DFT results

Within ωB97X-D3(BJ), the gas-phase ligand exchange Nb(N(CH3)2)5 + Si2H6 → NbH(N(CH3)2)4 + CH3N(CH3)SiH2SiH3 is found to have a d(Nb-N) for the reacting bond of reactant 1 of 2.03 Å, a Mayer bond order of the first reactant's reacting niobium–nitrogen bond of 0.93, a q_Hirshfeld(Nb) in the first reactant of 0.85 e, a length of the silicon–hydrogen bond that reacts in the second reactant of 1.49 Å, a Mayer's bond order for the reacting silicon-hydrogen bond in the second-listed reactant of 0.95 and a Hirshfeld charge q(Si) at the reaction centre of the second reactant of 0.2 e.